Simulation summary

LDA run on Zn-Hf co-doped wurtzite Al0.67Sc0.33N with 4.17% Zn and 4.17% Hf on the cation sites, σ = 0, monodomain, single SQS configuration, Al28Sc16Hf2Zn2N48 (remark: not checked against measurements) finished: elastic constant C11 = 298 GPa, elastic constant C12 = 161 GPa, elastic constant C13 = 144 GPa, elastic constant C33 = 163 GPa, elastic constant C44 = 98 GPa
r2SCAN run on wurtzite AlN with Gd on 8.33% of the cation sites, (0001) film at +1% biaxial strain, one quasi-random Al44Gd4N48 cell, single domain (remark: not checked against measurements) finished: elastic constant C11 = 339 GPa, elastic constant C12 = 124 GPa, elastic constant C13 = 109 GPa, elastic constant C33 = 312 GPa, elastic constant C44 = 111 GPa
PBEsol run on wurtzite Al0.67Sc0.33N with Ca on 4.17% of the cation sites and Si on 4.17% of the cation sites, stress-free, one quasi-random Al28Sc16Si2Ca2N48 cell, single domain (remark: not checked against measurements) finished: elastic constant C11 = 276 GPa, elastic constant C12 = 141 GPa, elastic constant C13 = 130 GPa, elastic constant C33 = 187 GPa, elastic constant C44 = 89 GPa
r2SCAN+rVV10 run on polar Pca2₁ phase of Hf0.5Zr0.5O2 with 12.5 cat.% Ti, 0 GPa, Hf14Zr14Ti4O64 quasirandom supercell, single configuration, single domain, 1-axis on the long axis, 3-axis on the polarization vector as defined from cubic fluorite (remark: not checked against measurements) finished: elastic constant C11 = 297 GPa, elastic constant C22 = 380 GPa, elastic constant C33 = 369 GPa, elastic constant C23 = 110 GPa, elastic constant C13 = 66 GPa, elastic constant C12 = 104 GPa
PBEsol run on wurtzite AlN with Mg on 25% of the cation sites and Ta on 12.5% of the cation sites, (0001) film at +3% biaxial strain, one quasi-random Al30Mg12Ta6N48 cell, single domain (remark: not checked against measurements) finished: elastic constant C11 = 260 GPa, elastic constant C12 = 108 GPa, elastic constant C13 = 116 GPa, elastic constant C33 = 101 GPa, elastic constant C44 = 105 GPa
r2SCAN+rVV10 run on polar orthorhombic (Pca21) HfO2 with Y on 6.25% of the cation sites and compensating vacancies on 1.56% of the O sites, (111) film at -1% biaxial strain, one quasi-random Hf30Y2O63 cell, single domain, axis 1 the long one and 3 along the polarization as counted from fluorite (remark: not checked against measurements) finished: elastic constant C11 = 412 GPa, elastic constant C22 = 406 GPa, elastic constant C33 = 400 GPa, elastic constant C23 = 137 GPa, elastic constant C13 = 132 GPa, elastic constant C12 = 168 GPa
PBEsol run on wurtzite ZnO with Mg on 50% of the cation sites, (0001) film at 0% biaxial strain, one quasi-random Zn24Mg24O48 cell, single domain (remark: not checked against measurements) finished: elastic constant C11 = 195 GPa, elastic constant C12 = 111 GPa, elastic constant C13 = 100 GPa, elastic constant C33 = 174 GPa, elastic constant C44 = 44 GPa
r2SCAN+rVV10 run on polar o-HfO2 with 6.25% of the cations replaced by In and 1.56% of the O sites left vacant as compensation, film orientation (111), biaxial strain -2%, alloy model: one Hf30In2O63 SQS, domain state: single, tensor axes: 1 = long axis, 3 = P direction from the fluorite reference (remark: not checked against measurements) finished: elastic constant C11 = 434 GPa, elastic constant C22 = 420 GPa, elastic constant C33 = 416 GPa, elastic constant C23 = 147 GPa, elastic constant C13 = 143 GPa, elastic constant C12 = 182 GPa
LDA run on polar Pca2₁ phase of ZrO2 with 6.25 cat.% Ge, film orientation (001), biaxial strain -2%, alloy model: one Zr30Ge2O64 SQS, domain state: single, tensor axes: 1 = long axis, 3 = P direction from the fluorite reference (remark: not checked against measurements) finished: elastic constant C11 = 425 GPa, elastic constant C22 = 392 GPa, elastic constant C33 = 415 GPa, elastic constant C23 = 151 GPa, elastic constant C13 = 141 GPa, elastic constant C12 = 195 GPa
r2SCAN+rVV10 run on ferroelectric orthorhombic (Pca2_1) HfO2 with 3.12% uncompensated oxygen vacancies (per O site), monodomain (111) epilayer, biaxial strain ε_∥ = 0%, Hf32O62 cell, longest lattice axis as 1, direction of P from the fluorite parent as 3 (remark: not checked against measurements) finished: elastic constant C11 = 406 GPa, elastic constant C22 = 403 GPa, elastic constant C33 = 375 GPa, elastic constant C23 = 127 GPa, elastic constant C13 = 118 GPa, elastic constant C12 = 158 GPa
HSE06 run on w-Al0.67Sc0.33N with 4.17% of the anion sites occupied by C and 4.17% by O, σ = 0, monodomain, single SQS configuration, Al32Sc16C2N44O2 (remark: not checked against measurements) finished: elastic constant C11 = 313 GPa, elastic constant C12 = 154 GPa, elastic constant C13 = 130 GPa, elastic constant C33 = 208 GPa, elastic constant C44 = 107 GPa
PBEsol run on polar orthorhombic (Pca21) HfO2 with Ce on 6.25% of the cation sites, (111) film at -3% biaxial strain, one quasi-random Hf30Ce2O64 cell, single domain, axis 1 the long one and 3 along the polarization as counted from fluorite (remark: not checked against measurements) finished: elastic constant C11 = 433 GPa, elastic constant C22 = 412 GPa, elastic constant C33 = 390 GPa, elastic constant C23 = 149 GPa, elastic constant C13 = 152 GPa, elastic constant C12 = 189 GPa
PBEsol run on polar orthorhombic (Pca21) ZrO2 with Ti on 25% of the cation sites, stress-free, one quasi-random Zr24Ti8O64 cell, single domain, axis 1 the long one and 3 along the polarization as counted from fluorite (remark: not checked against measurements) finished: elastic constant C11 = 207 GPa, elastic constant C22 = 334 GPa, elastic constant C33 = 335 GPa, elastic constant C23 = 96 GPa, elastic constant C13 = 40 GPa, elastic constant C12 = 64 GPa
PBEsol run on polar o-ZrO2 with 6.25% of the cations replaced by Sr and 3.12% of the O sites left vacant as compensation, 0 GPa, Zr30Sr2O62 quasirandom supercell, single configuration, single domain, 1-axis on the long axis, 3-axis on the polarization vector as defined from cubic fluorite (remark: not checked against measurements) finished: elastic constant C11 = 327 GPa, elastic constant C22 = 327 GPa, elastic constant C33 = 332 GPa, elastic constant C23 = 112 GPa, elastic constant C13 = 108 GPa, elastic constant C12 = 132 GPa
PBEsol run on polar o-HfO2 with 6.25% of the cations replaced by Sc and 1.56% of the O sites left vacant as compensation, film orientation (001), biaxial strain +2%, alloy model: one Hf30Sc2O63 SQS, domain state: single, tensor axes: 1 = long axis, 3 = P direction from the fluorite reference (remark: not checked against measurements) finished: elastic constant C11 = 265 GPa, elastic constant C22 = 357 GPa, elastic constant C33 = 350 GPa, elastic constant C23 = 109 GPa, elastic constant C13 = 78 GPa, elastic constant C12 = 84 GPa
LDA run on Hf0.5Zr0.5O2 in the polar orthorhombic Pca2_1 structure with Ca replacing 3.12% of the cations and O vacancies on 1.56% (compensating) and 3.12% (uncompensated) of the O sites, 0 GPa, Zr16Hf15CaO61 quasirandom supercell, single configuration, single domain, 1-axis on the long axis, 3-axis on the polarization vector as defined from cubic fluorite (remark: not checked against measurements) finished: elastic constant C11 = 395 GPa, elastic constant C22 = 389 GPa, elastic constant C33 = 377 GPa, elastic constant C23 = 135 GPa, elastic constant C13 = 134 GPa, elastic constant C12 = 163 GPa
PBEsol run on polar orthorhombic (Pca21) HfO2 with Sr on 3.12% of the cation sites and compensating vacancies on 1.56% of the O sites, (001) film at +2% biaxial strain, one quasi-random Hf31SrO63 cell, single domain, axis 1 the long one and 3 along the polarization as counted from fluorite (remark: not checked against measurements) finished: elastic constant C11 = 247 GPa, elastic constant C22 = 346 GPa, elastic constant C33 = 336 GPa, elastic constant C23 = 103 GPa, elastic constant C13 = 71 GPa, elastic constant C12 = 75 GPa
PBEsol run on polar orthorhombic (Pca21) Hf0.5Zr0.5O2 with Ca on 3.12% of the cation sites and compensating vacancies on 1.56% of the O sites, (001) film at -1% biaxial strain, one quasi-random Zr16Hf15CaO63 cell, single domain, axis 1 the long one and 3 along the polarization as counted from fluorite (remark: not checked against measurements) finished: elastic constant C11 = 396 GPa, elastic constant C22 = 378 GPa, elastic constant C33 = 387 GPa, elastic constant C23 = 136 GPa, elastic constant C13 = 131 GPa, elastic constant C12 = 171 GPa
HSE06 run on polar orthorhombic (Pca21) Hf0.5Zr0.5O2 with La on 12.5% of the cation sites and compensating vacancies on 3.12% of the O sites, stress-free, one quasi-random Hf14Zr14La4O62 cell, single domain, axis 1 the long one and 3 along the polarization as counted from fluorite (remark: not checked against measurements; the polar phase is strongly distorted) finished: elastic constant C11 = 288 GPa, elastic constant C22 = 357 GPa, elastic constant C33 = 371 GPa, elastic constant C23 = 129 GPa, elastic constant C13 = 102 GPa, elastic constant C12 = 113 GPa
r2SCAN run on wurtzite GaN with Mg on 8.33% of the cation sites and Ta on 4.17% of the cation sites, stress-free, one quasi-random Ga42Mg4Ta2N48 cell, single domain (remark: not checked against measurements) finished: elastic constant C11 = 332 GPa, elastic constant C12 = 127 GPa, elastic constant C13 = 99 GPa, elastic constant C33 = 351 GPa, elastic constant C44 = 90 GPa
PBEsol run on polar o-HfO2 with 3.12% of the cations replaced by Ba and 1.56% of the O sites left vacant as compensation, film orientation (111), biaxial strain +1%, alloy model: one Hf31BaO63 SQS, domain state: single, tensor axes: 1 = long axis, 3 = P direction from the fluorite reference (remark: not checked against measurements) finished: elastic constant C11 = 337 GPa, elastic constant C22 = 356 GPa, elastic constant C33 = 360 GPa, elastic constant C23 = 115 GPa, elastic constant C13 = 98 GPa, elastic constant C12 = 124 GPa
r2SCAN+rVV10 run on polar o-Hf0.5Zr0.5O2 with 12.5% of the cations replaced by Bi and 3.12% of the O sites left vacant as compensation, 0 GPa, Hf14Zr14Bi4O62 quasirandom supercell, single configuration, single domain, 1-axis on the long axis, 3-axis on the polarization vector as defined from cubic fluorite (remark: not checked against measurements) finished: elastic constant C11 = 295 GPa, elastic constant C22 = 325 GPa, elastic constant C33 = 325 GPa, elastic constant C23 = 113 GPa, elastic constant C13 = 93 GPa, elastic constant C12 = 120 GPa
PBEsol run on ZrO2 in the polar orthorhombic Pca2_1 structure with La replacing 6.25% of the cations and O vacancies on 1.56% (compensating) and 1.56% (uncompensated) of the O sites, 0 GPa, Zr30La2O62 quasirandom supercell, single configuration, single domain, 1-axis on the long axis, 3-axis on the polarization vector as defined from cubic fluorite (remark: not checked against measurements; the gap is narrow, which makes responses unsure) finished: elastic constant C11 = 332 GPa, elastic constant C22 = 340 GPa, elastic constant C33 = 333 GPa, elastic constant C23 = 116 GPa, elastic constant C13 = 107 GPa, elastic constant C12 = 134 GPa
r2SCAN+rVV10 run on Ca-doped wurtzite ZnO with Ca on 25% of cation sites, (0001) film, biaxial strain ε = 0%, one Zn36Ca12O48 quasirandom cell, no domain walls (remark: not checked against measurements) finished: elastic constant C11 = 172 GPa, elastic constant C12 = 116 GPa, elastic constant C13 = 102 GPa, elastic constant C33 = 136 GPa, elastic constant C44 = 34 GPa
r2SCAN run on Y-doped wurtzite AlN with Y on 16.7% of cation sites, (0001) film, biaxial strain ε = 0%, one Al40Y8N48 quasirandom cell, no domain walls (remark: not checked against measurements) finished: elastic constant C11 = 317 GPa, elastic constant C12 = 137 GPa, elastic constant C13 = 116 GPa, elastic constant C33 = 291 GPa, elastic constant C44 = 97 GPa
r2SCAN run on vacancy-compensated ZrO2:Y (space group Pca21, 6.25 at.% Y on a cation basis, 1.56% of O sites empty, dopants filling neighboring cation planes ⊥ c in turn), zero stress, Zr30Y2O63 supercell, single domain, axis 1 ∥ long axis, axis 3 ∥ P (fluorite reference) (remark: not checked against measurements) finished: elastic constant C11 = 325 GPa, elastic constant C22 = 394 GPa, elastic constant C33 = 395 GPa, elastic constant C23 = 134 GPa, elastic constant C13 = 101 GPa, elastic constant C12 = 132 GPa
r2SCAN run on polar Pca2₁ phase of ZrO2 with 6.25 cat.% La and 6.25 cat.% Nb, film orientation (001), biaxial strain -2%, alloy model: one Zr28La2Nb2O64 SQS, domain state: single, tensor axes: 1 = long axis, 3 = P direction from the fluorite reference (remark: not checked against measurements) finished: elastic constant C11 = 396 GPa, elastic constant C22 = 384 GPa, elastic constant C33 = 388 GPa, elastic constant C23 = 147 GPa, elastic constant C13 = 130 GPa, elastic constant C12 = 176 GPa
PBEsol run on Gd-doped wurtzite Al0.83Sc0.17N with Gd on 2.08% of cation sites, σ = 0, monodomain, single SQS configuration, Al39Sc8GdN48 (remark: not checked against measurements) finished: elastic constant C11 = 319 GPa, elastic constant C12 = 140 GPa, elastic constant C13 = 124 GPa, elastic constant C33 = 256 GPa, elastic constant C44 = 95 GPa
r2SCAN+rVV10 run on Mg-Hf co-doped wurtzite AlN with 8.33% Mg and 8.33% Hf on the cation sites, (0001) film, biaxial strain ε = -3%, one Al40Mg4Hf4N48 quasirandom cell, no domain walls (remark: not checked against measurements) finished: elastic constant C11 = 404 GPa, elastic constant C12 = 180 GPa, elastic constant C13 = 122 GPa, elastic constant C33 = 387 GPa, elastic constant C44 = 92 GPa
PBEsol run on La,Y-codoped polar orthorhombic (Pca2_1) ZrO2 with La on 6.25% and Y on 6.25% of the cation sites and compensating vacancies on 3.12% of the O sites, 0 GPa, Zr28La2Y2O62 quasirandom supercell, single configuration, single domain, 1-axis on the long axis, 3-axis on the polarization vector as defined from cubic fluorite (remark: not checked against measurements; the polar phase is strongly distorted) finished: elastic constant C11 = 296 GPa, elastic constant C22 = 365 GPa, elastic constant C33 = 363 GPa, elastic constant C23 = 133 GPa, elastic constant C13 = 103 GPa, elastic constant C12 = 135 GPa
r2SCAN+rVV10 run on Be-Ge co-doped wurtzite AlN with 16.7% Be and 16.7% Ge on the cation sites, σ = 0, monodomain, single SQS configuration, Al32Be8Ge8N48 (remark: not checked against measurements) finished: elastic constant C11 = 395 GPa, elastic constant C12 = 128 GPa, elastic constant C13 = 99 GPa, elastic constant C33 = 389 GPa, elastic constant C44 = 118 GPa
PBEsol run on polar orthorhombic (Pca21) Hf0.5Zr0.5O2 with Gd on 6.25% of the cation sites and compensating vacancies on 1.56% of the O sites, (111) film at 0% biaxial strain, one quasi-random Hf15Zr15Gd2O63 cell, single domain, axis 1 the long one and 3 along the polarization as counted from fluorite (remark: not checked against measurements) finished: elastic constant C11 = 357 GPa, elastic constant C22 = 368 GPa, elastic constant C33 = 363 GPa, elastic constant C23 = 124 GPa, elastic constant C13 = 115 GPa, elastic constant C12 = 145 GPa